Formula  Space group  Method  Remark  Alloy formation enthalpy from the P4/nmm parent compounds HfTaGe and TiTaGe [meV atom⁻¹]
tetragonal Ge4Hf3Ta4Ti  I4mm  LDA  doubtful: it includes the strain energy of another functional's geometry  7.630
tetragonal Ge2HfTa2Ti  P4mm  LDA  doubtful: it includes the strain energy of another functional's geometry  9.368